DFT results

HSE06 predicts that KIrBeH6 in P312 has a theoretical band gap of 3.44 eV.

HSE06 predicts that LiRuIrSi in F-43m has a theoretical band gap of 0.00 eV.